Computed values

- SrCaS2 in I41/amd: r2SCAN bandgap shift for +1% in-plane strain 33 meV